Na₂ZnSn₄Ge (Cc, #9), temperature: 300 by r²SCAN → lattice thermal conductivity κL in the c direction at room temperature from the phonon BTE with the r2SCAN functional 0.93 W/m-K
TiW (Fd3̄m, #227) by GGA-PBEsol → shear modulus μ 66 GPa, elastic modulus 179 GPa
Mg₂HgTe₃ (I4̄m2, #119), temperature: 300 by Boltzmann equation in r2SCAN → mean κ_lat at room temperature obtained by solving the phonon Boltzmann equation with r2SCAN force constants 1.63 W/m-K, minimum principal component of κph(300 K) from the BTE at the r²SCAN level 0.89 W/m-K, max-to-min anisotropy ratio of the phonon thermal conductivity at room temperature from r²SCAN BTE calculations 2.24, mean relative spectral width of the phonon modes at room temperature from Boltzmann transport theory at the r²SCAN level 3.06 %, wave-like tunneling fraction of the lattice thermal conductivity at room temperature from the Boltzmann transport equation with r2SCAN 3.86 %
ordered Cs₀.₈₇₅Li₀.₁₂₅Pb (C2/c, #15) by r2SCAN+rVV10 → average volume per atom 45 A^3/atom